Calculated properties

crystal	system	theory	remark	result
superlattice of alternating (001) layers of rock-salt SrO and BaO	3 and 1 cation planes in turn, stress-free, space group P4/mmm, pseudocubic axes a ≤ b, single domain at 0 K and fixed strain	r²SCAN+rVV10 with PBEsol's Born charges and ε∞	not checked against measurements	out-of-plane dielectric constant between fields of ±1 MV/cm 39.0; P(1 MV/cm) − P(0) normal to the layers 3.36 μC/cm²; energy-storage density W at E = 1 MV/cm (E ⊥ layers) 1.63 J/cm³
perovskite-structured LaLuO$_3$	epitaxial (001) film, in-plane biaxial strain of 0%, orthorhombic Pnma, pseudocubic a ≤ b, monodomain, 0 K, strain held fixed	r²SCAN+rVV10 with PBEsol's Born charges and ε∞	not checked against measurements	effective dielectric constant perpendicular to the film plane over a ±1 MV/cm field range 27.7; induced out-of-plane polarisation at a field of 1 MV/cm 2.37 μC/cm²; ESD (1 MV/cm, field normal to film) 1.20 J/cm³
(Ga, Ta) co-doped SrTiO$_3$ perovskite (1 Ga and 1 Ta on Ti sites per 4 f.u.)	minimum-energy configuration among those sampled, fully optimized, P4 symmetry, a ≤ b ≤ c in pseudocubic notation, monodomain, clamped-cell response at 0 K	PBEsol	the same calculation in r2SCAN+rVV10 missed its lab check; functionals disagree on whether it's polar; the cell is polar, so this may be a frozen ferroelectric's response; omits the quantum motion that keeps real SrTiO3 non-polar	effective k value along b over ±1 MV/cm 81.9; electric-field-induced polarisation in the b direction under 1 MV/cm 7.16 μC/cm²; b-axis energy storage density (ESD) at 1 MV/cm 3.39 J/cm³
RP Sr$_5$Ti$_4$O$_{13}$	(001) film clamped to the lattice of SrMoO3, space group Cmc21, the ideal Ruddlesden-Popper cell's axes a ≤ b, single domain at 0 K and fixed strain	LDA	the same calculation in r2SCAN+rVV10 missed its lab check; the cell is polar, so this may be a frozen ferroelectric's response	effective dielectric constant perpendicular to the film plane over a ±1 MV/cm field range 34.5; induced out-of-plane polarisation at a field of 1 MV/cm 2.96 μC/cm²; ESD (1 MV/cm, field normal to film) 1.48 J/cm³
CaTiO$_3$ in the perovskite structure with 1 vacant Ti site and 2 vacant O sites for every 8 formula units	minimum-energy configuration among those sampled, fully optimized, P1 symmetry, a ≤ b ≤ c in pseudocubic notation, monodomain, clamped-cell response at 0 K	PBEsol	the same calculation in r2SCAN+rVV10 missed its lab check; the cell is polar, so this may be a frozen ferroelectric's response; r2SCAN+rVV10 overestimates undoped CaTiO3's permittivity	ΔD/(ε$_0$ ΔE) along c between E = ±1 MV/cm 75.6; field-induced polarization at 1 MV/cm along c (stiffer field polarity) 6.03 μC/cm²; stored energy density at 1 MV/cm along c (stiffer field polarity) 2.80 J/cm³; induced polarization P$_{ind}$ at E = 1 MV/cm (along c, softer polarity) 7.19 μC/cm²; stored energy density at 1 MV/cm along c (softer field polarity) 3.29 J/cm³
anatase TiO2 with 1 Sr for Ti and 2 F for O in 16 formula units	lowest arrangement found, stress-free, space group P-4m2, the ideal anatase cell's axes a ≤ b, single domain at 0 K and fixed strain	PBEsol	the same calculation in r2SCAN+rVV10 missed its lab check	effective k value along b over ±1 MV/cm 51.6; electric-field-induced polarisation in the b direction under 1 MV/cm 4.48 μC/cm²; b-axis energy storage density (ESD) at 1 MV/cm 2.23 J/cm³
perovskite-structured CaTiO$_3$	(001) film at -2% biaxial strain, space group Pm, pseudocubic axes a ≤ b, single domain at 0 K and fixed strain	PBEsol	the same calculation in r2SCAN+rVV10 missed its lab check; the cell is polar, so this may be a frozen ferroelectric's response; r2SCAN+rVV10 overestimates undoped CaTiO3's permittivity	effective dielectric constant perpendicular to the film plane over a ±1 MV/cm field range 68.1; field-induced polarization perpendicular to the film at 1 MV/cm, for the stiffer field polarity 4.38 μC/cm²; electrostatic energy density stored at 1 MV/cm in the dielectrically stiffer direction along the film normal 2.09 J/cm³
rutile TiO2 with 1 Hf for Ti in 16 formula units	stress-free, space group Fmm2, the ideal rutile cell's axes a ≤ b, single domain at 0 K and fixed strain	PBEsol	the same calculation in r2SCAN+rVV10 missed its lab check; functionals disagree on whether it's polar; the cell is polar, so this may be a frozen ferroelectric's response; undoped rutile TiO2 comes out much too soft	effective k value along b over ±1 MV/cm 278; electric-field-induced polarisation in the b direction under 1 MV/cm 24.55 μC/cm²; b-axis energy storage density (ESD) at 1 MV/cm 7.71 J/cm³
rutile TiO$_2$ codoped with 2 Y_Ti and 2 Cl_O per 8 f.u.	lowest arrangement found, stress-free, space group Imma, the ideal rutile cell's axes a ≤ b, single domain at 0 K and fixed strain	r²SCAN+rVV10 with PBEsol's Born charges and ε∞	this method missed its lab check; undoped rutile TiO2 comes out much too soft	effective k value along b over ±1 MV/cm 68.2; electric-field-induced polarisation in the b direction under 1 MV/cm 5.95 μC/cm²; b-axis energy storage density (ESD) at 1 MV/cm 2.90 J/cm³
rutile TiO2 with 1 C for Ti in 8 formula units	stress-free, space group Cm, the ideal rutile cell's axes a ≤ b, single domain at 0 K and fixed strain	PBEsol	the same calculation in r2SCAN+rVV10 missed its lab check; the cell is polar, so this may be a frozen ferroelectric's response; undoped rutile TiO2 comes out much too soft	ΔD/(ε$_0$ ΔE) along c between E = ±1 MV/cm 101; P$_{ind}$ along c (E = 1 MV/cm) 8.87 μC/cm²; energy-storage density W at E = 1 MV/cm (E ∥ c) 4.39 J/cm³
RP Ca$_3$Ti$_2$O$_7$	(001) film at -2% biaxial strain, space group Cmc21, the ideal Ruddlesden-Popper cell's axes a ≤ b, single domain at 0 K and fixed strain	LDA	the same calculation in r2SCAN+rVV10 missed its lab check; the cell is polar, so this may be a frozen ferroelectric's response	effective dielectric constant perpendicular to the film plane over a ±1 MV/cm field range 28.0; induced out-of-plane polarisation at a field of 1 MV/cm 2.39 μC/cm²; ESD (1 MV/cm, field normal to film) 1.20 J/cm³
rutile-phase TiO$_2$	monodomain C2/m phase in a (111) film, in-plane lattice taken 25% of the way from unstrained to that of IrO$_2$, ideal rutile axes a ≤ b, fixed cell at 0 K	PBEsol	the same calculation in r2SCAN+rVV10 missed its lab check; its symmetry isn't settled; undoped rutile TiO2 comes out much too soft	effective dielectric constant perpendicular to the film plane over a ±1 MV/cm field range 342; induced out-of-plane polarisation at a field of 1 MV/cm 30.20 μC/cm²; ESD (1 MV/cm, field normal to film) 11.77 J/cm³
anatase TiO$_2$ co-doped with 1 Ga and 1 Ta on Ti sites per 8 formula units	lowest-energy arrangement identified, zero stress, space group P-42m, ideal anatase setting with a ≤ b, monodomain, clamped (constant-strain) response at 0 K	PBEsol	the same calculation in r2SCAN+rVV10 missed its lab check	effective k value along b over ±1 MV/cm 50.6; electric-field-induced polarisation in the b direction under 1 MV/cm 4.40 μC/cm²; b-axis energy storage density (ESD) at 1 MV/cm 2.19 J/cm³
perovskite BaTiO3 with 1 N for O and 1 F for O in 8 formula units	lowest arrangement found, stress-free, space group Cm, pseudocubic axes a ≤ b ≤ c, single domain at 0 K and fixed strain	LDA	the same calculation in r2SCAN+rVV10 missed its lab check; seems to include a switch that may be irreversible; the cell is polar, so this may be a frozen ferroelectric's response	effective k value along b over ±1 MV/cm 184; induced dipole moment per unit volume along b at 1 MV/cm (dielectrically stiffer sense) 13.24 μC/cm²; W$_{st}$ (1 MV/cm, E ∥ b, stiffer sense) 4.56 J/cm³; b-axis polarization induced by a 1 MV/cm field of the softer polarity 19.23 μC/cm²; stored energy density U under an electric field of 1 MV/cm in the more polarizable sense along b 4.83 J/cm³
perovskite-structured SrTiO$_3$	pseudomorphic (001) layer, in-plane strain ε$_{xx}$ = ε$_{yy}$ = -0.5%, I4/mcm, pseudocubic axes b ≥ a, one domain, constant-strain conditions at 0 K	LDA	the same calculation in r2SCAN+rVV10 missed its lab check; functionals disagree on whether it's polar; omits the quantum motion that keeps real SrTiO3 non-polar	effective dielectric constant perpendicular to the film plane over a ±1 MV/cm field range 204; induced out-of-plane polarisation at a field of 1 MV/cm 17.94 μC/cm²; ESD (1 MV/cm, field normal to film) 5.66 J/cm³
superlattice built from repeated rutile TiO$_2$/HfO$_2$ (100) bilayers	5 and 1 cation planes in turn, stress-free, space group P2, the ideal rutile cell's axes, single domain at 0 K and fixed strain	PBEsol	the same calculation in r2SCAN+rVV10 missed its lab check; the rutile cell can't hold a distortion that may lower it; functionals disagree on whether it's polar; the cell is polar, so this may be a frozen ferroelectric's response; undoped rutile TiO2 comes out much too soft	out-of-plane dielectric constant between fields of ±1 MV/cm 91.7; P(1 MV/cm) − P(0) normal to the layers 8.03 μC/cm²; energy-storage density W at E = 1 MV/cm (E ⊥ layers) 4.04 J/cm³
perovskite (SrHfO$_3$)_8 cell with N occupying 2 of the O positions and 1 more left vacant	minimum-energy configuration among those sampled, fully optimized, P1 symmetry, a ≤ b ≤ c in pseudocubic notation, monodomain, clamped-cell response at 0 K	r²SCAN+rVV10 with PBEsol's Born charges and ε∞	not checked against measurements	effective k value along b over ±1 MV/cm 27.7; electric-field-induced polarisation in the b direction under 1 MV/cm 2.36 μC/cm²; b-axis energy storage density (ESD) at 1 MV/cm 1.18 J/cm³
rutile cell of 8 TiO$_2$ formula units with 2 Ti replaced with Ga and 1 O atom removed	lowest-energy config. found, (101) film strained to match IrO$_2$, s.g. P1, ideal rutile axes, monodomain, 0 K, const. strain	r²SCAN+rVV10 with PBEsol's Born charges and ε∞	this method missed its lab check; for one orientation of the dopants; undoped rutile TiO2 comes out much too soft	effective dielectric constant perpendicular to the film plane over a ±1 MV/cm field range 75.5; field-induced polarization perpendicular to the film at 1 MV/cm, for the stiffer field polarity 6.15 μC/cm²; electrostatic energy density stored at 1 MV/cm in the dielectrically stiffer direction along the film normal 3.01 J/cm³
rutile cell of 8 TiO$_2$ formula units with 1 Ti replaced with La and 1 H inserted interstitially	stress-free P1 phase, most stable arrangement tested, ideal rutile frame with a ≤ b, single-domain state at fixed strain and 0 K	LDA	the same calculation in r2SCAN+rVV10 missed its lab check; the rutile cell is partly reconstructed; undoped rutile TiO2 comes out much too soft	ΔD/(ε$_0$ ΔE) along c between E = ±1 MV/cm 47.3; field-induced polarization at 1 MV/cm along c (stiffer field polarity) 3.97 μC/cm²; stored energy density at 1 MV/cm along c (stiffer field polarity) 1.97 J/cm³; induced polarization P$_{ind}$ at E = 1 MV/cm (along c, softer polarity) 4.23 μC/cm²; stored energy density at 1 MV/cm along c (softer field polarity) 2.14 J/cm³
superlattice built from repeated rutile TiO$_2$/HfO$_2$ (110) bilayers	2/2 cation-layer stacking, stress-free P-1 structure, ideal rutile axes, a ≤ b, monodomain, clamped-cell response at 0 K	r²SCAN+rVV10 with PBEsol's Born charges and ε∞	this method missed its lab check; undoped rutile TiO2 comes out much too soft	out-of-plane dielectric constant between fields of ±1 MV/cm 40.4; P(1 MV/cm) − P(0) normal to the layers 3.48 μC/cm²; energy-storage density W at E = 1 MV/cm (E ⊥ layers) 1.73 J/cm³
rutile cell of 8 TiO$_2$ formula units with 1 Ti replaced with Nd and 1 H inserted interstitially	stress-free P1 phase, most stable arrangement tested, ideal rutile frame with a ≤ b, single-domain state at fixed strain and 0 K	PBEsol	the same calculation in r2SCAN+rVV10 missed its lab check; the rutile cell is partly reconstructed; the cell is polar, so this may be a frozen ferroelectric's response; undoped rutile TiO2 comes out much too soft	ΔD/(ε$_0$ ΔE) along c between E = ±1 MV/cm 55.9; field-induced polarization at 1 MV/cm along c (stiffer field polarity) 4.82 μC/cm²; stored energy density at 1 MV/cm along c (stiffer field polarity) 2.38 J/cm³; induced polarization P$_{ind}$ at E = 1 MV/cm (along c, softer polarity) 4.90 μC/cm²; stored energy density at 1 MV/cm along c (softer field polarity) 2.43 J/cm³
a (110) superlattice of rutile TiO2 and SnO2	3 and 1 cation planes in turn, stress-free, space group P1, the ideal rutile cell's axes a ≤ b, single domain at 0 K and fixed strain	LDA	the same calculation in r2SCAN+rVV10 missed its lab check; the rutile cell can't hold a distortion that may lower it; the cell is polar, so this may be a frozen ferroelectric's response; undoped rutile TiO2 comes out much too soft	out-of-plane dielectric constant between fields of ±1 MV/cm 45.0; polarization induced by 1 MV/cm (normal to the layers, in the stiffer sense) 3.89 μC/cm²; energy density stored at 1 MV/cm (normal to the layers, in the stiffer sense) 1.94 J/cm³; polarization induced by 1 MV/cm (normal to the layers, in the softer sense) 3.90 μC/cm²; energy density stored at 1 MV/cm (normal to the layers, in the softer sense) 1.94 J/cm³
a (111) superlattice of rock-salt MgO and BeO	5 and 1 cation planes in turn, stress-free, space group C2/m, pseudocubic axes a ≤ b ≤ c, single domain at 0 K and fixed strain	PBEsol	not checked against measurements; r2SCAN+rVV10 misses the rise in permittivity seen in real (Be,Mg)O films	out-of-plane dielectric constant between fields of ±1 MV/cm 9.28; P(1 MV/cm) − P(0) normal to the layers 0.73 μC/cm²; energy-storage density W at E = 1 MV/cm (E ⊥ layers) 0.37 J/cm³
superlattice of alternating (001) layers of rock-salt SrO and BaO	1 and 1 cation planes in turn, stress-free, space group P4mm, pseudocubic axes a ≤ b, single domain at 0 K and fixed strain	LDA	not checked against measurements; functionals disagree on whether it's polar; the cell is polar, so this may be a frozen ferroelectric's response	out-of-plane dielectric constant between fields of ±1 MV/cm 19.9; polarization induced by 1 MV/cm (normal to the layers, in the stiffer sense) 1.59 μC/cm²; energy density stored at 1 MV/cm (normal to the layers, in the stiffer sense) 0.78 J/cm³; polarization induced by 1 MV/cm (normal to the layers, in the softer sense) 1.75 μC/cm²; energy density stored at 1 MV/cm (normal to the layers, in the softer sense) 0.89 J/cm³